When hexagonal Pt2B (P63/mmc) (+1.5% biaxial strain in the (0001) plane) is calculated with OFR2, the density of electronic states g(E) within roughly 0.2 eV on either side of the Fermi level is 0.558 states/eV per atom, the E_strained − E_unstrained is 5.147 meV atom⁻¹ and the average in-plane stress (σ_xx + σ_yy)/2 (tensile > 0) is 4.529 GPa.
We ran rMS-RPBEl on Ge2SSeTe2 (P3m1) and found that its density of electronic states g(E) within roughly 0.2 eV on either side of the Fermi level is 0.673 states/eV per atom.